First-principles data

With PBEsol at r2SCAN's lattice, we obtain for the Be_In–v_P center in ZB InP (q = 0, point group Cs) a mean distance from Be to 3 P neighbours (for the defect's Be, 64-site cell, one k-point) of 2.169 Å.